Simulation summary

Compound & Symmetry & System & Functional & Result \\
\hline
Lu$_{2}$Cr$_{2}$C$_{3}$ & No. 12 & (100) in-plane biaxial strain of -0.8% & r2SCAN & total energy per atom referenced to zero strain 1.467 meV/atom; mean in-plane stress (negative in compression) -2.098 GPa \\
Zr$_{5}$Au$_{3}$ & No. 123 & - & HSE06 & formation enthalpy -0.4 eV per atom \\
CaPdGa & No. 14 & - & SevenNet-0 (machine-learned potential) & V/N 21 Å³ per atom \\
Sc$_{2}$FeVO$_{6}$ & No. 146 & - & MACE-MPA-0 (machine-learned potential) & Hill-averaged shear modulus G$_{H}$ 64.55 GPa; aggregate Young's modulus Y (VRH) 171.3 GPa; c$_{11}$ 269.1 GPa; c$_{12}$ 142.6 GPa; c$_{13}$ 113.2 GPa; c$_{33}$ 222.2 GPa \\